DFT-PBE run on Ti2PbSrO6 (#225) finished: atomic volume = 12 A^3/atom